Task: estimate the r²SCAN+rVV10 result for a 3-atom Sb cluster on α-cristobalite SiO2(101) with 4.9 single silanols per nm² (lowest form found, unreacted with the surface) (remark: this method missed its lab check; the flat form isn't level).
Answer: island binding energy per atom with respect to well-separated adatoms (> 0 if bound) 1.71 eV, detachment energy of one atom to an isolated adatom 2.30 eV and binding energy per atom relative to free atoms (positive = bound) 1.90 eV

Q: What does DFT-PBEsol give for Al 4-atom cluster supported on TiN(111) with a complete O layer occupying the next layer of N sites (lowest total energy among the structures sampled, no cluster-surface reaction) (remark: the same calculation in r2SCAN+rVV10 missed its lab check; a larger cell may hold a lower, longer shape; an idealized termination)?
A: The island binding energy per atom with respect to well-separated adatoms (> 0 if bound) is -0.08 eV, the detachment energy of one atom to an isolated adatom is 0.08 eV, the ΔE per atom relative to bulk metal is 0.16 eV, the binding energy per atom relative to free atoms (positive = bound) is 3.65 eV and the energy cost of dividing into two surface-bound clusters with 2 and 2 atoms is 0.02 eV.

Q: What does DFT-PBEsol give for a 6-atom Pt cluster on bare α-Al2O3(0001) (lowest form found, unreacted with the surface) (remark: the same calculation in r2SCAN+rVV10 missed its lab check)?
A: The island binding energy per atom with respect to well-separated adatoms (> 0 if bound) is 2.06 eV, the detachment energy of one atom to an isolated adatom is 2.91 eV, the ΔE per atom relative to bulk metal is 1.82 eV, the energy cost of dividing into two surface-bound clusters with 4 and 2 atoms is 3.00 eV and the energy cost of dividing into two surface-bound clusters with 3 and 3 atoms is 3.18 eV.

Task: estimate the HSE06+D3(BJ)//r²SCAN+rVV10 result for a 2-atom Ni cluster on Si(111), with one H on each top Si atom (lowest form found, including any reaction with the surface) (remark: the same calculation in r2SCAN+rVV10 missed its lab check; an atom lies within the surface; includes the cost of raising sunken adatoms to the surface; it reacts with the surface, and a lower structure may well be missing).
Answer: island binding energy per atom with respect to well-separated adatoms (> 0 if bound) -0.28 eV

Q: What does DFT-PBEsol give for Au_5/θ-TaN(0001) with 1 ML NH occupying the next N sites (lowest total energy among the structures sampled, no cluster-surface reaction) (remark: the same calculation in r2SCAN+rVV10 missed its lab check; a larger cell may hold a lower, longer shape; an idealized termination)?
A: The island binding energy per atom with respect to well-separated adatoms (> 0 if bound) is 0.93 eV, the detachment energy of one atom to an isolated adatom is 1.19 eV, the ΔE per atom relative to bulk metal is 1.45 eV, the binding energy per atom relative to free atoms (positive = bound) is 2.28 eV and the energy cost of dividing into two surface-bound clusters with 3 and 2 atoms is 1.24 eV.